{"compound": "Si: the Si(001) surface with 4 O and 1 H added, structure a54b88", "method": "PBEsol", "energy from the start [eV]": -7.24}
{"compound": "MoS2: monolayer MoS2 with 3 Mo removed, structure 05e8a1", "method": "r2SCAN", "energy from the start [eV]": -0.25}
{"compound": "Al2O3: α-Al2O3 with 1 C and 2 H added, structure 918e52", "method": "PBEsol", "energy from the start [eV]": -5.74}
{"compound": "HfO2: monoclinic HfO2 with 1 C, 1 N and 1 H added, and 1 O removed, structure 5a6667", "method": "PBEsol", "energy from the start [eV]": -1.10}
{"compound": "SiC: 4H-SiC with 1 B and 1 N added, and 1 C removed, structure d7bd0d", "method": "PBEsol", "energy from the start [eV]": 0.21}
{"compound": "TiN: the TiN(001) surface with 1 Cl and 2 H added, and 1 N removed, structure 9ab77b", "method": "PBEsol", "energy from the start [eV]": -2.21}
{"compound": "MgO: MgO with 3 N added, in charge state +1, structure af37dc", "method": "PBEsol", "energy from the start [eV]": 1.27}
{"compound": "ZrO2: monoclinic ZrO2 with 2 O, 1 Si and 1 H added, and 1 Zr removed, in charge state −1, structure 968a96", "method": "PBEsol", "energy from the start [eV]": -1.00}